DFT results

HSE06+D3 run on orthorhombic SnONH (space group Pnma) finished: average volume per atom = 10.0 Å³/atom
r2SCAN+rVV10 run on tetragonal Mg3Zr4N7 (space group I4/mmm) finished: average volume per atom = 11.4 Å³/atom
r2SCAN+U run on triclinic Mn4Ti3Ge5O20 (space group P-1) finished: average volume per atom = 11.9 Å³/atom
DFT (r2SCAN) run on cubic MoSBr (space group F-43m) finished: average volume per atom = 21.0 Å³/atom
r2SCAN+rVV10 run on rhombohedral AlSiTe (space group R-3m) finished: average volume per atom = 27.1 Å³/atom
r2SCAN+U run on Rb2MgMnF6 (space group Fm-3m) finished: average volume per atom = 14.3 Å³/atom
DFT (r2SCAN) run on cubic MgZr3 (space group Pm-3m) finished: average volume per atom = 22.5 Å³/atom
r2SCAN+rVV10 run on Hf3Ti2BeSb3 (space group P63/mcm), no spin finished: average volume per atom = 18.4 Å³/atom
DFT (r2SCAN) run on hexagonal V3C2P (space group P63/mmc) finished: average volume per atom = 10.3 Å³/atom
hybrid DFT (HSE06) run on monoclinic LaAlN2 (space group P21/c) finished: average volume per atom = 14.6 Å³/atom
DFT (r2SCAN) run on trigonal Be3AlTi4N7 (space group P3m1) finished: average volume per atom = 8.8 Å³/atom
r2SCAN+U run on tetragonal CaCu2O2 (space group I41/amd) finished: average volume per atom = 13.0 Å³/atom
DFT (r2SCAN) run on triclinic Sc2Ti5O13 (space group P-1) finished: average volume per atom = 10.9 Å³/atom
DFT (r2SCAN) run on monoclinic K2LiAsO4 (space group P21) finished: average volume per atom = 15.4 Å³/atom
hybrid DFT (HSE06) run on Cs2Cd2InAlTe6 (space group C2) finished: average volume per atom = 40.4 Å³/atom
hybrid DFT (HSE06) run on hexagonal Na2TaNbO4 (space group P-6m2) finished: average volume per atom = 10.9 Å³/atom